Simulation summary

When the ligand transfer O* + SOF2 → O-SOF* + F*, which hands F to a top Si atom (originally bonded to 4 O) on amorphous SiO2 with 1.4 free OH per nm² (1.45 nm² cell) is calculated with RPBE//r2SCAN+rVV10 (remark: not checked against measurements; one patch of a glass that a learned potential made; the site is in a strained three-membered ring; the surface is metastable, as it has a lower form), the activation barrier (from the adsorbed state) is 1.37 eV, the transition-state energy (relative to the separated reactants) is 1.53 eV, the reverse barrier is 2.57 eV and the overall barrier (largest rise from any state to a later one) is 1.53 eV.

We ran HSE06-D3(BJ)//r2SCAN+rVV10 on the reaction MgCp2 → Mg(C5H5)* + C5H5* (dissociative adsorption) on bare monoclinic-phase HfO2(-111) (calculated in a cell of 1.31 square nanometers) (remark: r2SCAN+rVV10 missed its lab check on barriers; a lower path may exist) and found that its activation barrier (from the adsorbed state) is 0.27 eV, its transition-state energy (relative to the separated reactants) is -0.87 eV, its reverse barrier is 1.41 eV and its overall barrier (largest rise from any state to a later one) is 0.27 eV.

We ran HSE06-D3(BJ)//r2SCAN+rVV10 on the reaction SiH2CH3* → SiH2* + CH3* (decomposition of an adsorbed fragment; the group's CH3 moves to a surface Si atom that is two bonds from its site, and its Si atom bonds to a surface Ge atom that is two bonds from its site) at the two atoms of one dimer (Si-SiH2CH3 and Si-H) on otherwise clean Si0.5Ge0.5(001)-2×1, strained to the lattice of Si (−2.0%) (2.36 nm² cell) (remark: r2SCAN+rVV10 missed its lab check on barriers; a lower path may exist; a state with two lone dangling bonds may have a lower, spin-polarized form; may be too high, as neighbouring dimers tilt alike at a saddle; one random arrangement of the alloy; the reference surface relaxed to a lower form) and found that its activation barrier is 1.30 eV and its reverse barrier is 1.28 eV.

When the reaction Te-O + NH3 → Te-NH2 + H-O of one molecule with one Te-O bond in a-TeO2 (for one 2.12 Å Te–O bond selected for low product energy, attacked Te coordinated by 4 O, leaving O by 2 Te, Te–O–Te angle 141°) is calculated with PBE0-D3(BJ) on r2SCAN+rVV10 geometries (remark: barely checked against measurements; a learned potential made the glass; other bonds change too; probably about 0.2 eV too low, to judge by coupled cluster on molecules; the highest of 2 saddles), the activation barrier (from the molecule's lowest state beside the bond) is 0.06 eV.

When the reaction Ge-H* + SiH2Cl2 → Ge-SiH2Cl* + HCl (ligand exchange on a hydrogen-ended surface) on H-saturated Ge(100)-(2×1) dimer surface, one H per dimer atom (cell cross-section 1.28 nm² parallel to the surface) is calculated with ωB97M-V//r2SCAN+rVV10 with a CCSD(T) cluster correction (remark: not checked against measurements), the activation barrier (from the adsorbed state) is 1.96 eV, the transition-state energy (relative to the separated reactants) is 1.60 eV, the reverse barrier (from the adsorbed products) is 1.39 eV and the overall barrier (largest rise from any state to a later one, desorption included) is 1.96 eV.

We ran ωB97M-V//r2SCAN+rVV10 on the reaction O-H* + O-AlCl2* → (O)2AlCl* + HCl (later ligand exchange; following O-H* + AlCl3 → O-AlCl2* + HCl; the grafted Al is bonded to one O and one OH of the surface) on hydroxylated hexagonal La2O3(0001) surface with 10.0 OH/nm² (cell cross-section 1.20 nm² parallel to the surface) (remark: r2SCAN+rVV10 missed its lab check on barriers; the initial surface has a lower form; the products lie above the transition state; the saddle covers only part of the step) and found that its activation barrier is 0.25 eV.

We ran ωB97M-V//r2SCAN+rVV10 on the ligand transfer F* + AlCl2(CH3) → Cl* + AlFCl(CH3), which hands Cl to a top Sc atom (originally bonded to 5 F) on ScF3(100) slab at its fivefold-coordinated site (simulation cell with a 1.62 nm² cross-section parallel to the surface) (remark: r2SCAN+rVV10 missed its lab check on barriers; no saddle was found) and found that its activation barrier (from the adsorbed state) is 2.77 eV.

When the reaction AlCl3(g) → AlCl2* + Cl* (dissociative adsorption; AlCl2 goes to the N atom and Cl to the Ga atom) at two top atoms that face each other across a trough (bare Ga and bare N) on unpassivated clean GaN(10-10) surface (cell cross-section 1.32 nm² parallel to the surface) is calculated with RPBE//r2SCAN+rVV10 (remark: r2SCAN+rVV10 missed its lab check on barriers), the activation barrier (from the adsorbed state) is 0.19 eV, the transition-state energy (relative to the separated reactants) is -1.82 eV and the reverse barrier (from an intermediate) is 0.14 eV.

We ran RPBE//r2SCAN+rVV10 on the reaction AsH2C(CH3)3(g) + CH3* → AsHC(CH3)3* + CH4(g) (exchange with a surface group; the molecule's H atom bonds to the surface group's C atom, and the rest of the molecule stays on the surface) at a surface Ga atom on otherwise bare GaAs(110) (H on an adjacent As, 1.35 nm² surface cell) (remark: not checked against measurements) and found that its activation barrier (from the adsorbed state) is 1.22 eV, its transition-state energy (relative to the separated reactants) is 1.18 eV and its reverse barrier (from the adsorbed products) is 1.48 eV.

We ran r2SCAN+rVV10 on the ligand transfer F* + HI → I* + HF, which hands I to a top Hf atom (originally bonded to 6 F) on amorphous HfF4 (simulation cell with a 1.39 nm² cross-section parallel to the surface) (remark: this method missed its lab check on barriers; one site of one small amorphous model) and found that its activation barrier (from the adsorbed state) is 0.54 eV, its transition-state energy (relative to the separated reactants) is 0.04 eV, its reverse barrier (from the adsorbed products) is 0.26 eV and its overall barrier (largest rise from any state to a later one, desorption included) is 0.80 eV.

When the ligand transfer F* + SOCl2 → Cl* + SOFCl, which hands Cl to a top Zn atom (originally bonded to 5 F) on (110) ZnF2 (simulation cell with a 1.65 nm² cross-section parallel to the surface) is calculated with RPBE//r2SCAN+rVV10 (remark: r2SCAN+rVV10 missed its lab check on barriers; a lower path may exist), the activation barrier (from the adsorbed state) is 0.45 eV, the transition-state energy (relative to the separated reactants) is 0.66 eV and the reverse barrier (from the adsorbed products) is 0.07 eV.

When the reaction PH3(g) → PH2* + H* (dissociative adsorption; PH2 goes to the In atom and H to the Sb atom) at two bonded surface atoms (bare In and bare Sb) on clean InSb(110) (1.80 nm² cell) is calculated with r2SCAN+rVV10 (remark: this method missed its lab check on barriers), the activation barrier (from the adsorbed state) is 1.49 eV, the transition-state energy (relative to the separated reactants) is 0.83 eV and the reverse barrier is 1.05 eV.